First-principles data

Compound; Case; Method; Remark; Result
AlCl3/α-quartz SiO2(0001), geminal silanol density 9.7 nm⁻²; coverage 0.70 per nm², intact; ωB97M-V//r²SCAN+rVV10; "the same calculation in r2SCAN+rVV10 missed its lab check; counts from the monomer, though the vapour can be largely dimers"; adsorption energy (negative if bound) -1.64 eV
Rh(CH2CHCH2)3 adsorbed on the Al/Rh termination of RhAl(110); -; RPBE//rev-vdW-DF2; the same calculation in rev-vdW-DF2 missed its lab check; "adsorption energy (negative if bound) 0.41 eV; formation energy (against Rh(s), CH4(g) and H2(g)) 11.90 eV"